According to r2SCAN+U, Fe6ZnHgCa8Si16O48 (space group C2, #5) (gap: HSE06, wavelength: 589, thickness: 500) has a calculated Kane energy of the transition across the least direct gap of 0.00 eV. According to DFT-r2SCAN, Sr24Hf6O35Te (space group P1) (gap: HSE06, wavelength: 589, thickness: 500) has a calculated Kane energy of the transition across the least direct gap of 0.01 eV.